Compound	Symmetry	System	Theory	Remark	Result
amorphous In-Ga-Zn oxide (In:Ga:Zn = 1:1:4)	-	H atom (neighbours Zn at 1.77 Å (which has 4 O), In at 1.94 Å (4 O), Zn at 1.95 Å (3 O); nearest O at 2.54 and 2.61 Å) at an O vacancy holding two H (charge +1; as two H on metals; the missing O was bonded to 2 In and 2 Zn; nearest metals Zn at 2.0 Å, In at 2.0 Å, Zn at 2.2 Å, In at 2.9 Å and Ga at 3.0 Å)	HSE06 on r²SCAN geometries	a learned potential made the glass; the structure isn't a minimum in HSE06; this form is never the stable one in HSE06	isotropic ¹H hyperfine coupling 64.4 MHz; principal ¹H hyperfine value (smallest in size) 61.6 MHz; principal ¹H hyperfine value (middle in size) 62.6 MHz; principal ¹H hyperfine value (largest in size) 69.0 MHz
cyclo[C(CCO)CCHCHCH] adsorbed on Rh(211)	-	-	r²SCAN+rVV10//rev-vdW-DF2	the same calculation in rev-vdW-DF2 missed its lab check; the slab's lower magnetic state isn't used	formation energy (against H2O(g), CH4(g) and H2(g)) 7.99 eV
IrSi	Pnma	jump of one host Si atom into a neighboring Si vacancy, 3.61 Å jump with fractional vector 0.14, -0.5, -0.5	r²SCAN + a wind-force scattering model	this method missed its lab check; the crystal distorts easily, so it may depend on the cell; may depend on the cell's size; its sign is often wrong in transition metals	electron-wind coefficient K, the wind's effective charge times the resistivity (negative if pushed along the electron flow) (current along the jump) 277 μΩ cm; electron-wind coefficient K, the wind's effective charge times the resistivity (negative if pushed along the electron flow) (current along b) 46 μΩ cm; electron-wind coefficient K, the wind's effective charge times the resistivity (negative if pushed along the electron flow) (current along c) 362 μΩ cm
surface-bound SiH3 on the (111) facet of molybdenum	-	slab cell with a surface area of 1.2 nm²	RPBE//rev-vdW-DF2	a forced packing, past saturation	mean formation energy per adsorbate (6.7 per nm², against SiH4(g) and H2(g)) -1.88 eV
elementary step CH3C(O)CC(CH2)O* + O* → CH3C(O)CC(CH)O* + OH* on Ir(211)	-	-	rev-vdW-DF2	-	C-H distance in the transition state (breaking bond) 1.46 Å; H-O distance in the transition state (forming bond) 1.22 Å; magnitude of the transition state's imaginary frequency (rigid slab) 1544 cm-1; net Bader charge on the adsorbate in the transition state -1.40 e; zero-point correction to the forward barrier -0.15 eV
reaction CuCl(OH)(g) → Cu(OH)(g) + Cl(g)	-	-	r²SCAN-D4//ωB97X-D3(BJ)	not checked against measurements; the double hybrid and the other functionals disagree	bond dissociation energy at 0 K 3.65 eV
TiN(111), with a full layer of NH in the places of the next N	-	reaction N-H* + InMe3 → N-InMe2* + CH4 (first ligand exchange), in-plane supercell area 0.93 nm²	rev-vdW-DF2//r²SCAN+rVV10	r2SCAN+rVV10 missed its lab check on barriers	activation barrier (from the adsorbed state) 0.82 eV; transition-state energy (relative to the separated reactants) 0.29 eV; reverse barrier (from the adsorbed products) 1.62 eV; overall barrier (largest rise from any state to a later one, desorption included) 0.82 eV
the reaction SiH2N(C(CH3)(NCH3))(CH3)* → Me-amd* + SiH2* on Si-terminated CoSi2(111)	-	Me-amd: N,N'-dimethylacetamidinate	harmonic transition-state theory on r²SCAN+rVV10//rev-vdW-DF2	the same calculation in rev-vdW-DF2 missed its lab check on barriers	log10 of the forward rate constant in s⁻¹ (200 °C) 5.5; log10 of the forward rate constant in s⁻¹ (300 °C) 6.7; log10 of the forward rate constant in s⁻¹ (400 °C) 7.6; log10 of the backward rate constant in s⁻¹ (300 °C, per site at unit coverages) 7.0